According to r²SCAN, In<sub>2</sub>Ga<sub>2</sub>N<sub>3</sub>As (No. 25) (under biaxial strain of +2.4% in the (010) plane) has a longest N–X distance (X = first-shell neighbor) of 2.195 angstrom and a lattice strain Δd/d<sub>0</sub> of the (010) planes of -1.603 %.

According to r2SCAN+rVV10, AlBN<sub>2</sub> (No. 8) (under 1.5 GPa pressure) has a longest N–X distance (X = first-shell neighbor) of 1.506 angstrom and a dilatation ΔV/V of -0.676 %.

According to r²SCAN, Ga<sub>4</sub>Al<sub>2</sub>N<sub>4</sub>SbP (No. 8) (under biaxial strain of +1.5% in the (100) plane) has a longest N–X distance (X = first-shell neighbor) of 2.083 angstrom and a lattice strain Δd/d<sub>0</sub> of the (100) planes of -0.707 %.

At the r2SCAN+D3(BJ) level, monoclinic NO<sub>2</sub> (No. 14) (under 2 GPa pressure) shows a longest N–X distance (X = first-shell neighbor) of 1.185 angstrom and a dilatation ΔV/V of -11.30 %.

According to r²SCAN, SnGe2N4 (Imma) has a longest N–X distance (X = first-shell neighbor) of 2.138 angstrom.

At the HSE level, IrN<sub>2</sub> (No. 14) (under biaxial strain of +1.2% in the (010) plane) shows a longest N–X distance (X = first-shell neighbor) of 1.420 angstrom and a lattice strain Δd/d<sub>0</sub> of the (010) planes of -0.330 %.

At the GGA-PBEsol level, ScGaAlN<sub>3</sub> (No. 44) (uniaxial strain ε = +0.75% along [010]) shows a longest N–X distance (X = first-shell neighbor) of 2.190 angstrom and a mean lateral strain ε<sub>lat</sub> of -0.198 %.

According to r2SCAN+D3(BJ), N2S3O (Cc) (at 8 GPa) has a longest N–X distance (X = first-shell neighbor) of 1.623 angstrom and a dilatation ΔV/V of -23.69 %.

According to r²SCAN, B<sub>2</sub>NP (No. 31) (uniaxial strain ε = -2.25% along [010]) has a longest N–X distance (X = first-shell neighbor) of 1.722 angstrom and a mean lateral strain ε<sub>lat</sub> of 0.341 %.

At the r²SCAN level, Mg<sub>3</sub>TaN<sub>3</sub> (No. 63) shows a longest N–X distance (X = first-shell neighbor) of 2.388 angstrom.

According to r²SCAN, Ba<sub>2</sub>N<sub>2</sub>H (No. 15) (under biaxial strain of +2% in the (001) plane) has a longest N–X distance (X = first-shell neighbor) of 1.280 angstrom and a lattice strain Δd/d<sub>0</sub> of the (001) planes of -1.555 %.

At the HSE level, Sc<sub>6</sub>AlN<sub>7</sub> (No. 71) (under biaxial strain of +0.8% in the (001) plane) shows a longest N–X distance (X = first-shell neighbor) of 2.264 angstrom and a lattice strain Δd/d<sub>0</sub> of the (001) planes of -0.329 %.

According to r2SCAN+D3(BJ), CuC<sub>4</sub>N<sub>2</sub>H<sub>4</sub>Cl<sub>2</sub> (No. 12) (under 6 GPa pressure) has a longest N–X distance (X = first-shell neighbor) of 1.331 angstrom and a dilatation ΔV/V of -14.17 %.

According to r²SCAN, Li<sub>5</sub>NBr<sub>2</sub> (No. 71) (under 4 GPa pressure) has a longest N–X distance (X = first-shell neighbor) of 1.901 angstrom and a dilatation ΔV/V of -10.85 %.

At the r2SCAN+D3(BJ) level, CF<sub>5</sub>NS<sub>2</sub> (No. 2) (under 3 GPa pressure) shows a longest N–X distance (X = first-shell neighbor) of 1.217 angstrom and a dilatation ΔV/V of -15.47 %.

According to r²SCAN, GaAlN2 (Cm) (+0.75% uniaxial strain along [100]) has a longest N–X distance (X = first-shell neighbor) of 1.958 angstrom and a mean lateral strain ε<sub>lat</sub> of -0.180 %.

At the r²SCAN level, Sc3InN4 (Cmmm) (+1.5% biaxial strain in the (001) plane) shows a longest N–X distance (X = first-shell neighbor) of 2.377 angstrom and a lattice strain Δd/d<sub>0</sub> of the (001) planes of -0.685 %.

According to r²SCAN, Ba2N2F (C2/c) (-2% biaxial strain in the (001) plane) has a longest N–X distance (X = first-shell neighbor) of 1.281 angstrom and a lattice strain Δd/d<sub>0</sub> of the (001) planes of 1.337 %.